DFT results

silicon, interstitial zirconium, spin magnetic moments of 3 and 2 μB in charge states +1 and 0, respectively by HISS (remark: the spin is unsure; from an extrapolated curve; such barriers missed their lab check, and real ones can be far lower) -> Eb,n (classical, CC diagram, q = +1 before capture) 0.19 eV
gallium antimonide, indium replacing gallium by r2SCAN+rVV10 -> Bader charge on In for defect charge state q = 0 0.48 e
a free-standing (-101) film of 8 cation layers cut from monoclinic (P21/c) HfO2, with 1 × (3 O replaced by 2 N) on each face per 35 Å² cell by one-shot HSE06 on r2SCAN+rVV10 orbitals and geometries (remark: not checked against measurements) -> γ_surf (mean of both faces, relative to the crystal and free NH3 and H2O at 0 K) 3.3 J m⁻², relative energy (references: monoclinic P21/c bulk, free NH3 and free H2O, 0 K) 897.4 meV per cation, ΔE per 3 O → 2 N substitution (vs. bare film, NH3 in, H2O out, negative if favorable) 3.991 eV, change in ionization potential relative to the bare film (from the bulk VBM, averaged over both surfaces) -0.02 eV
Ir(111) surface with a 1/4 ML (2×2) oxygen overlayer in fcc hollow sites, surface Ir atom (bonded to 9 Ir, and to O of the adsorbate; 1.2 Å below the adsorbate-free surface's top heavy atom) beside intact adsorbed O3, 0.98 nm⁻² coverage by RPBE ΔSCF on r2SCAN+rVV10 geometries (remark: at best metastable, as a reacted form is lower) -> Fermi-referenced Ir 4f7/2 XPS binding energy calibrated to a single measured peak 60.78 eV, Ir 4f7/2 core-level shift with respect to the substrate line -0.03 eV